Compound, Symmetry, Case, Functional, Remark, Result
hexagonal LiAcBi, P-6m2, (10-11) surface plane, r2SCAN, "on the Li side of (10−11), next to Ac and Li", "ΔE‡_diss(CH4*, r²SCAN) 0.97 eV; r2SCAN E_act for surface dissociation of CH4 (gas-phase initial state) 0.483 eV; E_ads(dissociated CH4, adjacent fragments, r2SCAN) -1.73 eV; r2SCAN transition-state energy for CH4 dissociation 0.48 eV"
rhombohedral Hf2Os3Al, R-3m, -, r2SCAN, -, maximum local magnetic moment 0.46 Bohr magnetons; μ0M 0.17 T; unsigned degree of spin polarisation at EF 15 %; ferromagnetic stabilization energy relative to the lowest competing magnetic order 4 meV per magnetic atom
tetragonal AgCuAl2S4, I-42m, (102) surface plane, r2SCAN, -, ionisation energy 5.70 eV
monoclinic NaGaP, C2/m, -, PBEsol, -, shear modulus of elasticity 20 GPa; modulus of elasticity 51 GPa